At the DFT (PBEsol) level, tetragonal (P42/nmc) HfO2 with Sr on 6.25% of the cation sites and compensating vacancies on 3.12% of the O sites (clamped to the polar phase's (001) plane at 0% biaxial strain, in its own lowest orientation, one quasi-random Hf30Sr2O62 cell) (remark: not checked against measurements; the tetragonal cell is distorted, and is tetragonal only on average) shows a calculated band gap (counting any defect levels) of 4.12 eV.
According to DFT (PBEsol), the band of the C-C stretch of CH3 bonded to C (mixed with the rock of CH3 bonded to C; 2 modes per cell) at the reacting site after the step O-H* + Mo(NtBu)2(NMe2)2 → O-Mo(NtBu)2(NMe2)* + HNMe2 on α-cristobalite SiO2(101) with a single-silanol density of 4.9 nm⁻² (computational cell 1.6 nm² in area) (remark: the product may have lower forms) has a mean length of the stretching bonds of 1.530 Å.